DFT results

Compound, Symmetry, Case, Theory, Result
Ta2W2Ti, Cm, -2.4% [001] uniaxial strain, EAM (force field), "strain energy per atom 9.445 meV atom⁻¹; uniaxial stress (+ tensile, − compressive) -7.672 GPa"
PbI2, -, "2D form, biaxial in-plane strain ε = +1%", TPSS, "strain energy per atom 0.618 meV atom⁻¹; average in-plane stress σ_2D (+ tensile, − compressive) 0.160 N/m"
NaAuF4, I4/mcm, +2% biaxial strain in the (110) plane, PET-OMat-S (machine-learned potential), "strain energy per atom 2.438 meV atom⁻¹; average in-plane normal stress (+ tensile, − compressive) 1.249 GPa"
Ge2SiC, Cm, +4.5% [001] uniaxial strain, PET-MAD-S 1.6 (machine-learned potential), "strain energy per atom 18.45 meV atom⁻¹; uniaxial stress (+ tensile, − compressive) 7.948 GPa"